DFT results

Q: What does PBE+D3 give for Al3InAs4 (#215)?
A: The volume per atom is 24.4 A^3/atom.